DFT results

## SiHCl2 adsorbed on Si-terminated PtSi(011) (axes b < a < c) precovered with 3.8 CH2CHCH2 per nm², 1.58 nm² cell
RPBE//rev-vdW-DF2 results
remark: the same calculation in rev-vdW-DF2 missed its lab check on clean surfaces
ΔE_form with HCl, SiH4 and H2 gases as the energy reference: -1.32 eV
ΔE_ads relative to the clean surface (positive = weaker adsorption): 0.60 eV

## Cl-covered Si0.5Ge0.5(100)(2×1) (two Cl per dimer, one on each atom), one impact of a neutral 25 eV Ne atom, incident along the normal, aimed at a point 0.1 Å from the highest Si atom, on a line that passes 0.64 Å from Cl 1.9 Å above the top and 0.10 Å from Si at the top, slab at 0 K, depths below the host's highest atom, negative above it
r²SCAN molecular dynamics results
remark: one trajectory, not a mean
Ek(slab) after 163.3 fs: 6.21 eV
Ek(slab) after 499.3 fs: 5.42 eV

## an adatom of O on free-standing monolayer SnO
r²SCAN+rVV10 results
remark: at one charge the adatom has sunk in, nearly as a split interstitial; such values missed their lab check
(2−/0) CTL above the VBM: 2.29 eV
(2−/0) CTL below the CBM: 1.13 eV
ε(0/-2) − E_vac: -3.56 eV

## interfacial Si dangling bond (O₂Si back-bonds) at the Si(001)/SiO2 interface, structural model 2, 0.9 Å into the amorphous SiO2 from interface 1, total charge 0, reaction: Si-H + NH3 → Si-NH2 + H2
r²SCAN+rVV10 results
remark: one path at one site in one model; not checked against measurements
initial-state energy EIS referenced to the isolated neutral passivated dangling bond and NH3(g): -0.43 eV
ETS − [E(neutral passivated site) + E(NH3, gas)]: 0.77 eV
FS energy vs. lone neutral passivated center and NH3(g): 0.02 eV

## Mg3CdTe4 (P-43m), Ir on Cd's site, an ordered alloy
hybrid DFT (HSE06) results
remark: a charge may not be stable
most positive stable charge state: 2 e

## homogeneous gas reaction of CuI with N2O yielding CuOI and N2 by transfer of an oxygen atom
PBE0-D3(BJ)//ωB97X-D3(BJ) results
remark: the same calculation in ωB97M-V missed its lab check on activation energies; spin-contaminated; a lower saddle may exist; a far lower saddle may exist
298 K activation enthalpy for the singlet channel measured from the separated-reactant asymptote: 115.6 kJ mol⁻¹

## initially clean MgO(100) in which O is replaced by 2 Cl, 0.7 per square nanometre, recoil ejection of Mg from the surface, kick along the outward normal to the Mg atom, which has 4 Mg-O and 1 Mg-Cl bonds to the surface and lies 2.45 Å below the highest atom, 1.41 nm² cell at 0 K, one trajectory after a recoil of 12.66 eV
r²SCAN molecular dynamics results
pull-back force on Mg at 52.71 fs: 1.36 eV/Å
pull-back force on Mg at 67.03 fs: 0.80 eV/Å
pull-back force on Mg at 80.79 fs: 0.35 eV/Å

## reaction Al(C2H5)3(g) + NiCp(NO)(g) → NiAl(s) + 5 C2H4(g) + CO(g) + 1/2 N2(g)
r²SCAN+rVV10//rev-vdW-DF2 results
remark: this method missed its lab check, putting depositions too far uphill
reaction energy (electronic): 0.54 eV
reaction Gibbs energy at 200 °C with all gaseous species at partial pressures of 1 bar: -2.93 eV
reaction Gibbs energy at 300 °C with all gaseous species at partial pressures of 1 bar: -3.58 eV
reaction Gibbs energy at 400 °C with all gaseous species at partial pressures of 1 bar: -4.23 eV

## the reaction BH3* → BH2* + H* on Mo(321) precovered with 10.8 F per nm², 1.11 nm² cell
rev-vdW-DF2 results
breaking B-H bond distance at the TS: 1.63 Å
modulus of the imaginary harmonic frequency of the transition structure on a rigid slab: 379 1/cm
q_Bader(ads) at the TS: -0.76 e
ZPE correction to the forward barrier: -0.08 eV

## monoclinic (P21/c) Hf0.5Zr0.5O2 with Se on 1.56% of the anion sites, stress-free, one quasi-random Hf16Zr16O63Se cell
r²SCAN+rVV10 results
Born effective charge Z* of Hf (average): 5.17 e
Born effective charge Z* of Zr (average): 5.29 e
Born effective charge Z* of O (average): -2.63 e
Born effective charge Z* of Se (average): -1.71 e

## amorphous In-Ga-O with In:Ga = 1:5, Ga atom (neighbours O at 1.83, 1.86 and 1.87 Å; H at 1.58 Å; nearest metal Ga at 2.93 Å; 1.58 Å from the defect) at an O vacancy holding two H (charge 0; as two H on metals; the missing O was bonded to 3 Ga; nearest metals Ga at 1.9 Å, Ga at 2.0 Å, Ga at 2.1 Å, Ga at 3.7 Å and Ga at 3.9 Å)
HSE06 on r²SCAN geometries results
remark: such values missed their lab check; a learned potential made the glass
⁷¹Ga quadrupole coupling C_Q (eQV_zz/h): -19.9 MHz
EFG tensor asymmetry: 0.17

## gaseous Sb(SiMe3)Cl2⁺, doublet, cation of: dichloro(trimethylsilyl)antimony
ωB97X-D3(BJ) results
Hirshfeld charge on Sb: 0.55 e
Hirshfeld charge on the SiMe3 ligand: 0.55 e
Hirshfeld net atomic charge on each chlorine: -0.05 e
Hirshfeld spin population ρ_spin(Sb): 0.55
Hirshfeld spin population on the trimethylsilyl ligand: 0.28
Hirshfeld spin population per Cl atom: 0.08